First-principles data

We ran r²SCAN on NaCa2AsO in P4/mmm, #123 and found that its E_f is -1.9 eV per atom.
We ran GW (G₀W₀@r2SCAN) on Cs2RbIr3S6 in Cm and found that its calculated band gap is 2.2 eV.
When niobium monoselenide in P6_3/mmc, #194 (lattice parameters set to NbS values) is calculated with r²SCAN, the density of states within about 0.2 eV of the Fermi energy is 0.587 states/eV per atom and the average Fermi velocity is 5.688 10⁵ m/s.
We ran GGA-PBEsol on WMoPt2 in P4/mmm, #123 (lattice parameters set to WMoRh2 values) and found that its average nearest-neighbor distance ⟨d_NN⟩ is 2.721 Å and its mean distance between the platinum site and the 12 closest atoms is 2.729 Å.